First-principles data

Compound & Symmetry & Case & Theory & Remark & Result \\
\hline
a-SiO$_{2}$ with a surface OH coverage of 4.1 per nm² & - & Mo(CO)6 adsorbed on a full inhibitor layer of 2,2,6,6-tetramethyl-3,5-heptanedione (enol) (bound by Hthd + OH* → C11H19O2* + H2O; 1.4 per nm²), less one molecule per cell,, A = 1.45 nm², P = 10 Pa & transition-state theory on rev-vdW-DF2//r²SCAN+rVV10 & not checked against measurements; one patch of a glass that a learned potential made; the slab has a lower form; with estimated vibrations & log10(θ) at adsorption-desorption equilibrium for the intact molecule, 250 °C, reactions ignored -6.6 \\
polar dissociation of an isolated YH$_{3}$ molecule to YH$_{2}$⁺ and H⁻ by electron impact & - & - & B2GP-PLYP-D3(BJ)//ωB97X-D3(BJ) & not checked against measurements & thermochemical threshold at 0 K 8.65 eV \\
gaseous Pt(PF3) & - & name: (trifluorophosphine)platinum & binary-encounter-Bethe (BEB) theory on Hartree-Fock orbitals with an ωB97M-V threshold & not checked against measurements; its ionization threshold is unsure; Hartree-Fock's electronic state may differ from DFT's & σ$_{ion}$ (total, electron impact, 70 eV) 11.3 Å²; σ$_{ion}$ (total, electron impact, 100 eV) 11.6 Å²; σ$_{ion}$ (total, electron impact, 200 eV) 9.94 Å²; σ$_{ion}$ (total, electron impact, 500 eV) 6.28 Å²; σ$_{ion}$ (total, electron impact, 1000 eV) 3.92 Å² \\
pristine tungsten (110) substrate & - & Mo atom (in C5MoO5; bonded to 5 C, and to 4 W of the surface) of reacted Mo(CO)6 (split into C5MoO5 (on W) and CO (on W)), coverage = 0.88/nm2 & RPBE ΔSCF on r²SCAN+rVV10 geometries & not checked against measurements; other products may be lower; less sure for a transition metal in a compound & vacuum-referenced Mo 3d5/2 binding-energy shift from Mo bonded to 6 C in gas-phase molybdenum hexacarbonyl (using the adsorbate-free surface's work function) -2.31 eV \\
TiSi & Pnma & oxygen displaced off-center from the silicon lattice site & RPBE & not checked against measurements & relative formation energy of O (most stable site = 0) under extreme Ti-rich conditions, at which a native defect forms at no energy cost 0.00 eV; relative formation energy of O (most stable site = 0) under extreme Si-rich conditions, at which a native defect forms at no energy cost 1.21 eV; formation energy relative to the most stable O site, at the midpoint of the chemical potential range 0.00 eV \\
amorphous InGaZnO4 of low density (4.75 g/cm³) & - & O atom (bonded to 2 In and 1 Ga; 2.40 Å from the defect) at interstitial H (charge -1; as H on metal; nearest metals Ga at 1.5 Å, In at 3.0 Å, Ga at 3.2 Å, Ga at 3.4 Å and Ga at 3.5 Å) & r²SCAN & such values missed their lab check; a learned potential made the glass; usually not the lowest form at this charge & nuclear quadrupole coupling constant C_Q of ¹⁷O 3.47 MHz; electric field gradient asymmetry parameter 0.38 \\
substitutional Al on the Se site in freestanding 2H-WSe$_{2}$ monolayer & - & - & HSE06 & a lower bound, as the guest's own compounds aren't counted; not checked against measurements & E$_{f}$ (q = 0, W-rich, μ_Al = μ(fcc Al)) 2.81 eV; E$_{f}$ (q = 0, Se-rich, μ_Al = μ(fcc Al)) 3.78 eV \\
gaseous CH3CHI & - & - & ωB97M-V//ωB97X-D3(BJ) & not checked against measurements & adiabatic EA 0.92 eV \\